compound  space group  system  theory  DOS within ~0.4 eV of E_F [states/eV per atom]
Bi9La2Sr  P4/mmm  neutral Bi vacancy (site 3 of 4), 24-atom cell  LDA  0.576
RhTi2C  R-3m  neutral Rh vacancy, 28-atom cell  PBEsol  0.669